First-principles data

formula  symmetry  theory  result  experimental value
TiV2Ir5  Pbam  r2SCAN  quadrupole coupling size (V) 0.675 MHz; highest NQR line (V) 0.135 MHz  -
Sr2MgPd4Sn3 intermetallic  P-4m2, #115  r2SCAN  states at the Fermi level per eV per atom of its element (Sr 4d) 0.52; states at the Fermi level per eV per atom of its element (Pd 4d) 0.26; states at the Fermi level per eV per atom of its element (Sn 5s) 0.046; states at the Fermi level per eV per atom of its element (Sn 5p) 0.76  -
sodium lithium copper oxide (Na2LiCuO2)  P4_2/mnm, #136  HSE06  calculated band gap 3.71 eV  -
Zr2GeSi  P21/m  r2SCAN  electrons per atom (filled shells, Zr 4d) 3.2; band centre from the Fermi level (filled shells, Zr 4d) -2.34 eV; electrons per atom (filled shells, Ge 4s) 1.3; band centre from the Fermi level (filled shells, Ge 4s) -9.47 eV; electrons per atom (filled shells, Ge 4p) 2.9; band centre from the Fermi level (filled shells, Ge 4p) -3.55 eV  -
molybdenum(VI) oxide  P6_3/m, #176  r2SCAN  bulk over shear modulus 1.49; longitudinal sound speed 4.47 km/s; transverse sound speed 2.66 km/s; mean sound speed 2.95 km/s; Debye temperature 353 K; minimum lattice thermal conductivity 0.88 W/(m K)  MoO3 (Pnma): Debye temperature 340 K (calorimetric, specific heat)
Na2SrI2Br2  C2/m  r2SCAN + spin-orbit coupling  valence spin splitting 0.00 meV; valence spin splitting coefficient α 0.00 eV Å; conduction spin splitting 0.00 meV; conduction spin splitting coefficient α 0.00 eV Å  -
strontium silver antimonide (Sr2AgSb)  Fm-3m, #225  HSE06  calculated least direct gap 0.39 eV; calculated band gap with spin-orbit coupling 0.27 eV; calculated least direct gap with spin-orbit coupling 0.38 eV  -
HgGa4As4S  R3m  r2SCAN  electrons per atom (filled shells, Hg 5d) 9.9; band centre from the valence band top (filled shells, Hg 5d) -6.86 eV; electrons per atom (filled shells, Ga 4s) 1.1; band centre from the valence band top (filled shells, Ga 4s) -7.00 eV; electrons per atom (filled shells, Ga 4p) 1.8; electrons per atom (filled shells, As 4s) 1.5  -
Be2CsP3O10  C2/c, #15  r2SCAN  electrons per atom (filled shells, Cs 5p) 6.0; band centre from the valence band top (filled shells, Cs 5p) -5.16 eV; electrons per atom (filled shells, P 3p) 1.1; band centre from the valence band top (filled shells, P 3p) -5.35 eV; electrons per atom (filled shells, O 2p) 5.0; band centre from the valence band top (filled shells, O 2p) -2.84 eV  -
MnNiCuIn intermetallic  F-43m, #216  r2SCAN  colour CIELAB (L*) 73; colour CIELAB (a*) 7; colour CIELAB (b*) 2; colour CIELAB (C*) 7  -
Sc2NiPtGa4  Amm2  r2SCAN  states at the Fermi level 0.36 per eV per atom  -
LaAgGaAl2 intermetallic  Imm2, #44  r2SCAN  mean Bader charge (La) 1.43 e; mean Bader charge (Ag) -1.08 e; mean Bader charge (Ga) -1.36 e; mean Bader charge (Al) 0.51 e  -
potassium magnesium hydride (K6MgH8)  Fm-3m, #225  r2SCAN  electron density of states mass 0.69 m_e; effective density of conduction states at 300 K 1.4e+19 per cm³; distance to the next conduction band 1.37 eV; hole mass 5.3 m_e; hole density of states mass 10 m_e; effective density of valence states at 300 K 8e+20 per cm³  -
sodium gadolinium tungstate  I-4, #82  r2SCAN  electron density of states mass 2.1 m_e; effective density of conduction states at 300 K 7.9e+19 per cm³; distance to the next conduction band of its spin 0.18 eV; distance to the conduction bottom of the other spin 0.06 eV; hole mass 3.5 m_e; hole density of states mass 4.9 m_e  -
HoK3Si3O9  Pmn2_1, #31  r2SCAN  electron effective mass 0.63 m_e  -
Mg2Pt2In  C2/c  r2SCAN  states at the Fermi level 0.26 per eV per atom  -